Calculated properties

## hexagonal La2O3 in P-3m1, niobium dopant on a lanthanum site
DD-RSH-CAM results
d_NN(Nb–O) at q = +2: 1.87 Å
off-center displacement of Nb (charge state +2): 0.41 Å
d_NN(Nb–O) at q = +1: 1.94 Å
off-center displacement of Nb (charge state +1): 0.44 Å
d_NN(Nb–O) at q = -1: 1.94 Å
off-center displacement of Nb (charge state -1): 0.89 Å

## MgO, iron interstitial, charge +1, 3 unpaired electrons, no free-carrier scattering, 1e20 defects/cm³
HSE06 (partly with r²SCAN force constants) + T-matrix and Boltzmann transport results
remark: the same calculation in r2SCAN missed its lab check on dopants that give free carriers; the defect's scattering is probably a little low; leaves out scattering by the defect's spin or reorientation; rough, as an atom is too loosely held to be harmonic
average phonon-defect relaxation rate 1/τ at 2 THz, force-constant change only: 110 ns⁻¹
average phonon-defect relaxation rate 1/τ at 3 THz, force-constant change only: 220 ns⁻¹
average phonon-defect relaxation rate 1/τ at 4 THz, force-constant change only: 220 ns⁻¹
average phonon-defect relaxation rate 1/τ at 6 THz, force-constant change only: 240 ns⁻¹
average phonon-defect relaxation rate 1/τ at 8 THz, force-constant change only: 230 ns⁻¹
average phonon-defect relaxation rate 1/τ at 12 THz, force-constant change only: 300 ns⁻¹